Task: estimate the r2SCAN meta-GGA result for Ti2NiPt2CuZn2 (P-4m2).
Answer: sizes of spin moments (with spin-orbit coupling, Ni) 0.63 μB

Q: What does HSE06 hybrid DFT give for C₉H₁₅NO₂ (No. 1)?
A: The theoretical least direct gap is 5.25 eV and the theoretical band gap with spin-orbit coupling is 5.25 eV.

Task: estimate the r2SCAN with spin–orbit coupling result for InCuLa₂S₅ (No. 36).
Answer: valence spin splitting 0.00 meV, valence spin splitting coefficient α 0.10 eV Å and conduction spin splitting 0.00 meV

Q: What does r2SCAN meta-GGA give for AlLiAs₂O₇ (No. 5)?
A: The gap slope with pressure is 47.6 meV/GPa, the theoretical gap slope with log volume is -5.69 eV, the theoretical least direct gap slope with log volume is -5.06 eV and the hydrostatic bulk modulus is 120 GPa.

Task: estimate the r2SCAN meta-GGA result for Rh₃La₂Sb₂ (No. 199).
Answer: unscreened plasma energy of free electrons 1.51 eV, lowest plasmon 12.41 eV, sunlight absorbed by an opaque piece 50 %, daylight through a 10 nm film 33 % and mean interband ε2 from 800 to 2500 nm 31

Task: estimate the r2SCAN meta-GGA result for RhAcRbO₃ (No. 12).
Answer: sizes of spin moments (with spin-orbit coupling, Rh) 0.56 μB

Task: estimate the r2SCAN meta-GGA result for Al₂CuIr₂Ti₂Mg (No. 115).
Answer: elastic constant (C11) 311 GPa, elastic constant (C12) 67.8 GPa, elastic constant (C13) 150 GPa, elastic constant (C33) 220 GPa, elastic constant (C44) 115 GPa and elastic constant (C66) 34.1 GPa

Q: What does r2SCAN meta-GGA give for Mo₈WV₃ (No. 71)?
A: The nearest neighbours (V–Mo) is 2.66 Å, the nearest neighbours (Mo–Mo) is 2.68 Å and the nearest neighbours (W–Mo) is 2.70 Å.

Task: estimate the r2SCAN+rVV10 result for TiUBa₂S₆ (No. 12).
Answer: band centre from the Fermi level (filled shells, Ti 3d) -3.32 eV, electrons per atom (filled shells, S 3p) 4.8 and band centre from the Fermi level (filled shells, S 3p) -3.23 eV

Q: What does r2SCAN+rVV10 give for YCuTe2 (P2/m)?
A: The bulk modulus is 50 GPa.

Task: estimate the HSE06 hybrid DFT result for Sr2Ni3PdAs4 (P-4m2).
Answer: theoretical band gap 0.00 eV

Q: What does r2SCAN meta-GGA give for Sc₆SbP₃S₂ (No. 12)?
A: The nearest neighbours (Sc–P) is 2.57 Å, the nearest neighbours (Sc–S) is 2.66 Å and the nearest neighbours (Sc–Sb) is 2.81 Å.

Q: What does r2SCAN+rVV10 give for Gd2GeI2 (P-3m1)?
A: The bulk over shear modulus is 1.75, the longitudinal sound speed is 2.74 km/s, the transverse sound speed is 1.56 km/s, the mean sound speed is 1.73 km/s, the Debye temperature is 160 K and the minimum lattice thermal conductivity is 0.31 W/(m K).

Q: What does r2SCAN meta-GGA give for Zr2NbSe4 (C2/m)?
A: The log moment slope with log volume is 1.70 and the hydrostatic bulk modulus is 76.6 GPa.

Q: What does r2SCAN meta-GGA give for Sc₂BaGe₃O₁₀ (No. 11)?
A: The elastic constant (C46) is 14.1 GPa.

Task: estimate the r2SCAN+rVV10 result for C16H15NO (P1).
Answer: gap slope with pressure -226 meV/GPa, theoretical gap slope with log volume 2.34 eV, theoretical least direct gap slope with log volume 1.82 eV and hydrostatic bulk modulus 10.3 GPa

Task: estimate the r2SCAN meta-GGA result for Sc3Co7Zn2 (R-3m).
Answer: site moments (Zn) -0.05 μB

Task: estimate the r2SCAN meta-GGA result for Zr4C2BiSb (P-6m2).
Answer: resistivity times mean free path along worst axis 35.3 ×10⁻¹⁶ Ω m²

Task: estimate the r2SCAN meta-GGA result for Al₅CuHf (No. 123).
Answer: field gradient Vzz (Hf) -3.36 ×10²¹ V/m², field gradient's asymmetry (Hf) 0.00, quadrupole coupling size (Hf) 274 MHz, highest NQR line (Hf) 58.7 MHz, field gradient Vzz (Cu) 2.01 ×10²¹ V/m² and field gradient's asymmetry (Cu) 0.00

Task: estimate the r2SCAN+rVV10 shifted to the HSE06 gap result for MnSrBaTe₃ (No. 62).
Answer: refractive index at long wavelengths 2.53, electronic permittivity 6.41, refractive index at 589 nm 2.80, birefringence at long wavelengths 0.028, birefringence at 589 nm 0.042 and onset of direct absorption at 1 per μm 2.44 eV

Task: estimate the r2SCAN shifted to the HSE06 gap result for CaTl₂P₂O₆ (No. 166).
Answer: refractive index at long wavelengths 1.93, electronic permittivity 3.73, refractive index at 589 nm 1.97, birefringence at long wavelengths 0.024, birefringence at 589 nm 0.021 and Abbe number 31

Task: estimate the r2SCAN+rVV10 result for C₈H₆ClNO₃ (No. 78).
Answer: volume 10.7 Å³ per atom

Q: What does r2SCAN meta-GGA give for the 193Ir Mössbauer spectrum of Pd₃IrLa₂Si₄ (No. 115)?
A: The isomer shift against Ir metal (Ir) is 0.23 mm/s.

Q: What does r2SCAN meta-GGA give for Al₂Zn₂Au₃ (No. 12)?
A: The volume is 16.9 Å³ per atom.

Task: estimate the r2SCAN meta-GGA result for Sc₆GeP₂S₃ (No. 12).
Answer: energy of formation -1.82 eV per atom

Task: estimate the r2SCAN meta-GGA result for Sn₂Rh₂Mg (No. 127).
Answer: interband ε2 (0.5 eV) 81, interband ε2 (0.75 eV) 27, interband ε2 (1 eV) 19, interband ε2 (1.25 eV) 23, interband ε2 (1.5 eV) 25 and interband ε2 (2 eV) 18

Task: estimate the r2SCAN+rVV10 result for K2LiCrSe4 (Fddd).
Answer: magnetisation 0.054 T and spin polarisation at Fermi level 100 %

Task: estimate the r2SCAN meta-GGA result for SnBa₃O₄ (No. 31).
Answer: distance to the next valence band 0.00 eV

Q: What does r2SCAN meta-GGA give for CoDyC₂ (No. 38)?
A: The states at the Fermi level is 0.34 per eV per atom.

Q: What does r2SCAN meta-GGA give for Y₄GeO₈ (No. 62)?
A: The mean electron mass is 0.55 electron masses.

Task: estimate the r2SCAN+rVV10 result for Ba3Pt2Sb4 (C2/m).
Answer: plasma frequency 1.82 eV, rms Fermi velocity 3.82 ×10⁵ m/s, resistivity times mean free path 61.5 ×10⁻¹⁶ Ω m², lowest plasma frequency 1.29 eV, highest plasma frequency 2.24 eV and resistivity times mean free path along best axis 44.2 ×10⁻¹⁶ Ω m²

Task: estimate the r2SCAN meta-GGA result for PtRhSrSi₂ (No. 119).
Answer: field gradient Vzz (Si) 1.40 ×10²¹ V/m² and field gradient's asymmetry (Si) 0.55